Simulation summary

amorphous In-Zn oxide (In:Zn = 1:5), O atom (bonded to 5 Zn; to 4 Zn without the defect; 3.32 Å from the defect) at interstitial H (charge -1; as H on metal; nearest metals Zn at 1.6 Å, Zn at 1.8 Å, Zn at 2.2 Å, Zn at 3.3 Å and Zn at 3.3 Å) by r2SCAN (remark: such values missed their lab check; a learned potential made the glass; usually not the lowest form at this charge; includes a lasting rearrangement of the glass) -> ¹⁷O NMR quadrupolar coupling parameter C_Q 2.82 MHz, electric field gradient asymmetry parameter 0.73
bare (101) surface of anatase TiO₂, reaction Ta(NMe2)5 → Ta(NMe2)4* + NMe2* (dissociative adsorption), 1.16 nm² cell by rev-vdW-DF2//r2SCAN+rVV10 (remark: not checked against measurements) -> ΔE_ads before reaction (negative if bound) -1.05 eV, energy of the product relative to the separated reactants -1.30 eV, energy of the product at the best site found, relative to the separated reactants -2.02 eV
H₃PO₄-mediated Hf–O bond scission in the HfO₂ model cluster Hf(OH)₃-OHf(OH)₃ in water, 2 further explicit waters, etchant at 1 mol/L, a path on which the metal first binds the new group by ωB97M-V/SMD//B3LYP-D4 (remark: this method missed its lab check; includes the metal's uptake of water; the metal may hold too few waters; forms with a further bridge, which can be much lower, were left out) -> ΔE_el(separated reactants → reactant complex) -158.9 kJ/mol, electronic energy change from the separated reactants to the first transition state (forming the Hf-O bond) -154.2 kJ/mol, ΔE_elec(separated reactants → IM1, bond unbroken, new metal-bound group other than H2O) -165.5 kJ/mol, ΔE_elec of the H-transfer transition state TS2 vs. separated reactants -162.5 kJ/mol, IM2 electronic energy vs. isolated reactants (non-water ligand added to metal, target bond unbroken) -211.9 kJ/mol, electronic energy of TS3 (H transfer) relative to the separated reactants -185.5 kJ/mol
m-HfO₂(001) on a-SiO₂, O atom (bonded to 2 Si at 1.62 to 1.65 Å with an angle of 132°; 2.6 Å from the defect's centre; 6.3 Å into the amorphous SiO2 from the interface) at an O vacancy (charge 0; 4.9 Å into the amorphous SiO2 from the interface) in a stack by HSE06 ΔSCF (remark: atoms' shifts narrowly missed their lab check; one small model of the interface; includes this model's interface dipole) -> O 1s CLS vs. the average BE in the defect-free m-HfO₂ interior 1.57 eV
Al₃Ni₂ (P3̄m1), bromine in an interstitial position, most stable site, Br taken from Br2 gas by RPBE on rescaled r2SCAN geometries (remark: not checked against measurements; the lowest interstitial has a host atom off its site, which may take a high barrier to reach) -> energy of solution ΔE_sol (ZPE not included) 3.27 eV, heat of solution with the ZPE correction calculated in r2SCAN 3.29 eV
rutile tin(IV) oxide (P4₂/mnm), rhodium-for-tin substitution, net spin 2 μB at charge +1 and 1 μB at charge 0 by DD-r2SCAN (remark: such values missed their lab check) -> emission FWHM at 0 K for electron capture in charge state +1 0.48 eV, free-to-bound emission linewidth at 0 K (hole capture in charge state 0) 0.47 eV
amorphous phase of In-Ga-Zn-O with 2:1:1 cation stoichiometry, O atom (bonded to 3 In and 1 Zn; 3.95 Å from the defect) at an O vacancy (charge 0; the missing O was bonded to 3 In and 1 Zn; nearest metals In at 1.8 Å, Zn at 2.1 Å, In at 2.3 Å, In at 2.3 Å and Ga at 3.3 Å) by r2SCAN (remark: such values missed their lab check; a learned potential made the glass) -> ¹⁷O NMR quadrupolar coupling parameter C_Q -3.00 MHz, electric field gradient asymmetry parameter 0.76
clean C54-TiSi₂(001), C atom (bonded to 3 H and Zn, and to Ti of the surface; one of 2 alike) of intact adsorbed ZnMe2, coverage 0.64 per nm² by RPBE ΔSCF on r2SCAN+rVV10 geometries (remark: its lab check passed, but had no case like this; the thin slab distorts; the surface is metastable, as it has a lower form) -> C 1s binding energy (referenced to the Fermi level, calibrated to one measured line) 283.97 eV